First-principles data

[r2SCAN+rVV10] CF2 adsorbed on amorphous SiO2 with 2.1 OSiMe3 and 2.1 OH per nm², coverage 0.69 per nm², intact (remark: not checked against measurements; one small patch, and a learned potential made the glass; the surface is metastable, as it has a lower form; at best metastable, as a reacted form is lower in r2SCAN+rVV10): adsorption energy, negative when adsorption is favourable = -0.33 eV
[rev-vdW-DF2] HCOOH on Cp-precovered Ru(0001) (1.9 Cp/nm²), A = 1.59 nm² (remark: this method missed its lab check on clean surfaces): surface binding energy of the adsorbate, Eb (negative if bound) = -0.74 eV
[rev-vdW-DF2] TMA/Ti(0001) (clean surface), adsorbed without dissociation, 0.84/nm² (remark: the same calculation in r2SCAN+rVV10 missed its lab check; the program warned about an electronic state; counts from the monomer, though the vapour can be largely dimers; at best metastable, as a reacted form is lower in r2SCAN+rVV10): adsorption energy, negative when adsorption is favourable = -2.50 eV
[RPBE-D3//r2SCAN+rVV10] atomic H adsorbed on bare Si(111), with adatoms and rest atoms (2×2), at an adsorbate coverage of 0.65 per square nanometre (remark: the same calculation in r2SCAN+rVV10 missed its lab check; the gap nearly closes, so it's sensitive to the cell and method): adsorption energy, negative when adsorption is favourable = -3.00 eV, E_ads (vs. ½ H2) = -0.72 eV
[ωB97M-V//r2SCAN+rVV10] Ti(OiPr)4 adsorbed on bare AlN(10-10), adsorbed without dissociation, 0.59/nm² (remark: not checked against measurements): adsorption energy, negative when adsorption is favourable = -5.81 eV
[RPBE//rev-vdW-DF2] (CH3)2NNH2 on F-precovered Ir(111) (11.6 F/nm²), A = 1.03 nm² (remark: the same calculation in rev-vdW-DF2 missed its lab check on clean surfaces): surface binding energy of the adsorbate, Eb (negative if bound) = -2.10 eV, change in adsorption energy relative to the clean surface (positive = weaker binding) = -1.63 eV
[optB88-vdW//rev-vdW-DF2] CH3Cl/W(110) (remark: the same calculation in rev-vdW-DF2 missed its lab check): surface binding energy of the adsorbate, Eb (negative if bound) = -0.67 eV, formation energy E_f with respect to gaseous CH4, HCl and H2 = 0.15 eV
[RPA+rSE@PBEsol//r2SCAN+rVV10] SiH4 adsorbed on the clean β-Si3N4(10-10) surface, adsorbed without dissociation, 0.76/nm² (remark: not checked against measurements; at best metastable, as a reacted form is lower in r2SCAN+rVV10): adsorption energy, negative when adsorption is favourable = -0.57 eV
[r2SCAN+rVV10] GeH4 on 4H-polytype SiC(0001) whose top Si atoms each carry one OH, adsorbed without dissociation, 1.02/nm² (remark: not checked against measurements; an idealized termination): adsorption energy, negative when adsorption is favourable = -0.20 eV
[optB88-vdW//rev-vdW-DF2] Si2Cl6/NbSi2(10-12) (Si termination, CH3O precoverage 3.9 nm⁻²), A = 1.53 nm² (remark: the same calculation in rev-vdW-DF2 missed its lab check on clean surfaces; the surface itself rearranges; the layer rearranges into a higher form than its reference, and a lower one may exist; an adsorbed state may be short-lived): surface binding energy of the adsorbate, Eb (negative if bound) = -1.05 eV
[rev-vdW-DF2] Hhfac adsorbed on Al-terminated θ-CuAl2(001), Hhfac: hexafluoroacetylacetone (enol) (remark: this method missed its lab check): surface binding energy of the adsorbate, Eb (negative if bound) = -3.00 eV, formation energy relative to H2O(g), CH4(g), HF(g) and H2(g) = 6.75 eV
[r2SCAN+rVV10] SiMe2(NMe2)2 adsorbed on bare β-Ga2O3(010), coverage 0.73 per nm², intact (remark: not checked against measurements; the surface is metastable, as it has a lower form; at best metastable, as a reacted form is lower in r2SCAN+rVV10): adsorption energy, negative when adsorption is favourable = -2.73 eV
[r2SCAN+rVV10] benzotriazole adsorbed on Mo(110), with half a layer of O in threefold hollows (2×1), adsorbed without dissociation, 0.89/nm² (remark: not checked against measurements): adsorption energy, negative when adsorption is favourable = -2.20 eV
[optB88-vdW//rev-vdW-DF2] Ni(acac)2 adsorbed on Al/Ni-terminated NiAl(110), acac: acetylacetonate (remark: the same calculation in rev-vdW-DF2 missed its lab check): surface binding energy of the adsorbate, Eb (negative if bound) = -2.03 eV, reaction energy to form it from solid nickel and gaseous CH4, H2O and H2 = 8.75 eV
[r2SCAN+rVV10] hydroxylated monoclinic HfO2(-111) (2.3 terminal OH and 2.3 bridging OH per nm²) with adsorbed WF6, adsorbed without dissociation, 0.76/nm² (remark: not checked against measurements): adsorption energy, negative when adsorption is favourable = -2.74 eV
[RPBE//rev-vdW-DF2] Rh(acac)3 adsorbed on Rh(111) precovered with 5.1 H per nm², 1.57 nm² cell, acac: acetylacetonate (remark: the same calculation in rev-vdW-DF2 missed its lab check on clean surfaces): surface binding energy of the adsorbate, Eb (negative if bound) = 1.75 eV, change in adsorption energy relative to the clean surface (positive = weaker binding) = 0.20 eV
[rev-vdW-DF2] cyclo-C(CH2)CHCHCHCH adsorbed on the Al/Sc-terminated Al3Sc(111) surface (remark: this method missed its lab check): surface binding energy of the adsorbate, Eb (negative if bound) = -2.49 eV, formation energy referenced to gas-phase CH4 and H2 = 5.35 eV
[HSE06-D3//r2SCAN+rVV10] NH3 adsorbed on fluorinated α-Al2O3(0001), with 5.1 terminal F and 5.1 bridging F per nm², coverage 0.73 per nm², intact (remark: not checked against measurements; a bond of the surface opens): adsorption energy, negative when adsorption is favourable = -1.65 eV
[rev-vdW-DF2] 1,3-dimethylimidazol-2-ylidene adsorbed on bare θ-TaN(0001), ending in Ta, adsorbed without dissociation, 1.12/nm² (remark: the same calculation in r2SCAN+rVV10 missed its lab check; the surface is metastable, as it has a lower form): adsorption energy, negative when adsorption is favourable = -4.60 eV
[rev-vdW-DF2] CH3NCH2* on Si-terminated CoSi2(111) (remark: this method missed its lab check): surface binding energy of the adsorbate, Eb (negative if bound) = -1.50 eV, formation energy E_f with respect to gaseous CH4, NH3 and H2 = 1.61 eV
[RPBE//rev-vdW-DF2] Al(C2H5)2Cl adsorbed on Al-terminated Al3Ta(110) (remark: the same calculation in rev-vdW-DF2 missed its lab check; some starts fell apart, so it may be short-lived): surface binding energy of the adsorbate, Eb (negative if bound) = -0.52 eV, reaction energy to form it from solid aluminum and gaseous CH4, HCl and H2 = 1.62 eV
[r2SCAN+rVV10//rev-vdW-DF2] SiI2 adsorbed on Si-terminated IrSi(011) (axes b < a < c) (remark: the same calculation in rev-vdW-DF2 missed its lab check): surface binding energy of the adsorbate, Eb (negative if bound) = -3.84 eV, formation energy E_f with respect to gaseous HI, SiH4 and H2 = -3.66 eV
[ωB97M-V//r2SCAN+rVV10] CO adsorbed on diamond(100)-(2×1), with one H on each dimer atom, coverage 0.99 per nm², intact (remark: not checked against measurements): adsorption energy, negative when adsorption is favourable = -0.12 eV
[rev-vdW-DF2//r2SCAN+rVV10] acetylacetone (enol) adsorbed on hydroxylated anatase TiO2(001), with 4.7 terminal OH per nm², adsorbed without dissociation, 0.78/nm² (remark: not checked against measurements; the real surface's reconstruction is left out): adsorption energy, negative when adsorption is favourable = -0.80 eV
[HSE06-D3//r2SCAN+rVV10] AlMe2(OiPr) adsorbed on hydroxylated monoclinic ZrO2(-111), with 4.5 bridging OH per nm², adsorbed without dissociation, 0.75/nm² (remark: not checked against measurements; counts from the monomer, though the vapour can be largely dimers; a bond of the surface opens): adsorption energy, negative when adsorption is favourable = -3.35 eV
[rev-vdW-DF2] CH3CCC(CH3)O adsorbed on Al-terminated RuAl(100) (remark: this method missed its lab check): surface binding energy of the adsorbate, Eb (negative if bound) = -2.94 eV, formation energy E_f with respect to gaseous CH4, H2O and H2 = 4.52 eV
[vdW-DF2] SiCl4 on the clean W-terminated WC(0001) surface, adsorbed without dissociation, 1.14/nm² (remark: the same calculation in r2SCAN+rVV10 missed its lab check; at best metastable, as a reacted form is lower in r2SCAN+rVV10): adsorption energy, negative when adsorption is favourable = -0.41 eV
[rev-vdW-DF2] CH3C(CH2)OH adsorbed on Ni(111) (remark: this method missed its lab check): surface binding energy of the adsorbate, Eb (negative if bound) = -1.12 eV, formation energy E_f with respect to gaseous CH4, H2O and H2 = 2.23 eV
[r2SCAN+rVV10] H2O on the clean Ti-terminated TiN(111) surface, adsorbed without dissociation, 1.08/nm² (remark: this method missed its lab check; the slab's magnetism is unchecked; the slab's magnetism is probably much exaggerated; at best metastable, as a reacted form is lower in r2SCAN+rVV10): adsorption energy, negative when adsorption is favourable = -0.89 eV
[r2SCAN+rVV10//rev-vdW-DF2] SiCl2I2 adsorbed on Si-terminated TiSi(210) (axes b < c < a) (remark: the same calculation in rev-vdW-DF2 missed its lab check; an adsorbate has partly split; some starts fell apart, so it may be short-lived): surface binding energy of the adsorbate, Eb (negative if bound) = -1.94 eV, formation energy relative to HCl(g), SiH4(g), HI(g) and H2(g) = -4.92 eV
[vdW-DF2] NO adsorbed on the bare (111) facet of Cu, adsorbed without dissociation, 1.14/nm² (remark: the same calculation in r2SCAN+rVV10 missed its lab check): adsorption energy, negative when adsorption is favourable = -0.75 eV
[r2SCAN+rVV10] CH3 on H-terminated Si0.5Ge0.5(100)-(2×1), with one H per dimer atom, adsorbed without dissociation, 0.82/nm² (remark: not checked against measurements; one random arrangement of the alloy; at best metastable, as a reacted form is lower in r2SCAN+rVV10; a bond of the surface opens): adsorption energy, negative when adsorption is favourable = -1.21 eV